Simulation summary

| compound | space group | system | functional | remark | result |
|---|---|---|---|---|---|
| N$_2$SiSr | I$\bar{4}$2d, tetragonal | - | G0W0+BSE | - | ground-state direct-exciton binding energy 0.395 eV; E$_{opt}$ (first bright exciton) 4.953 eV; refractive index at λ = 589 nm from the Bethe–Salpeter equation 2.276 |
| super-Cmcm indium antimonide | - | under uniaxial strain of +1.2% in the [001] direction | r2SCAN | - | density of states within about 0.4 eV of the Fermi energy 0.379 states/eV per atom; strain energy per atom 0.477 meV per atom; uniaxial tensile stress (negative in compression) 0.369 GPa |
| Ca$_3$Ge$_4$Sr | Cm, monoclinic | under uniaxial strain of -2% in the [100] direction | HSE06 | - | density of states within about 0.2 eV of the Fermi energy 0.320 states/eV per atom; strain energy per atom 2.294 meV per atom; uniaxial tensile stress (negative in compression) -1.481 GPa |
| BiTaO$_4$ (bismuth tantalate) | Cmc2$_1$, orthorhombic | - | LDA | - | orientationally averaged electronic relative permittivity ε$_r$,∞ 6.105; polarization-averaged long-wavelength refractive index 2.471 |
| Al$_3$PbTa$_2$ | Fmmm, orthorhombic | - | PBEsol | - | bulk elastic modulus 102 GPa |
| Ca$_2$CuInP$_2$ | P$\bar{6}$m2, hexagonal | - | vdW-DF2 | doubtful: it relaxed to a cell whose proportions differ from the given one's by over 8% | mean atomic volume 23.6 Å^3/atom |
| Al$_2$O$_5$Zr | Cmcm, orthorhombic | (001) in-plane biaxial strain of -0.5% | PBEsol | - | mean atomic volume 11.1 Å^3/atom |
| Au$_4$Cs$_2$KRbSe$_4$ | Imm2, orthorhombic | - | mBEEF | - | harmonic average of the effective mass of holes over crystal directions 0.958 m0; mixing energy relative to CsRbAu$_2$Se$_2$ and CsKAu$_2$Se$_2$ in the Amm2 structure 0.555 meV per atom |